First-principles data

[LDA] BaCN2 (C2/m): calculated band gap = 2.6 eV
[r2SCAN] Al5P4As (No. 160), with the lattice vectors of Ga5P4As: calculated band gap = 1.6 eV